Simulation summary

Q: What does r2SCAN-L give for CaCu2SSe (C2/m) (remark: doubtful: it includes the strain energy of another functional's geometry)?
A: The energy of mixing from CaCu2S2 and CaCu2Se2 in the P-3m1 structure is 3.902 meV/atom.